{"formula": "Lu2Zr2Se7", "sg": "Fd-3m, cubic", "xc": "SevenNet-l3i5 (machine-learned potential)", "B0 [GPa]": 72}
{"formula": "rhombohedral vanadium sesquioxide", "case": "biaxial ε∥ = -3%, (10-10) plane", "xc": "r2SCAN meta-GGA", "remark": "doubtful; without LO-TO splitting", "highest-frequency Γ mode without LO–TO splitting [1/cm]": 600}
{"formula": "Cd2Sn2SeTe3", "sg": "R3m", "xc": "MACE-MPA-0 (machine-learned potential)", "lowest zone-center optical phonon frequency (negative if imaginary) [1/cm]": 16.16}
{"formula": "Mo2Sn2PtS10", "sg": "P-3m1, trigonal", "xc": "TM", "total magnetic moment per atom [μB/atom]": 0.02}